r²SCAN predicts that NiRu3As4 [Pm] has a ρλ figure of merit along the worst transport axis of 48.6 ×10⁻¹⁶ Ω m². r²SCAN+rVV10 gives BaCaMgSe3 [Cmcm] a ΔE(VB1–VB2) of 0.03 eV.